Calculated properties

Formula  Symmetry  Method  net spin moment [μ_B/atom]
Eu(OH)2·H2O  P21/m  DFT (r2SCAN)  0.88